Computed values

crystal & case & theory & remark & mean Al–X distance (X = bonded atom) [Å] & minimum first-shell bond length R_min of Al [Å] & effective coordination number of Al & maximum deviation of aluminum from its ideal crystallographic position [Å] & mean Ti–X distance (X = bonded atom) [Å] & minimum first-shell bond length R_min of Ti [Å] \\
\hline
rutile-structured TiO2 with 1 aluminum substituted for titanium and 1 interstitially incorporated hydrogen per 8 formula units & most favorable arrangement found, P1 symmetry, no external stress & r²SCAN+rVV10 & not checked against measurements & 1.916 & 1.888 & 6 & 0.02 & 1.945 & 1.828 \\
rutile cell of 16 TiO2 formula units with 2 Ti replaced with Al and 1 O atom removed & lowest-energy arrangement considered, +1% biaxial epitaxial strain, (101) film, SG P1 & r²SCAN+rVV10 & not checked against measurements; the rutile cell can't hold a distortion that may lower it; for one orientation of the dopants & 1.908 & 1.860 & 5.9 & 0.08 & 1.939 & 1.746 \\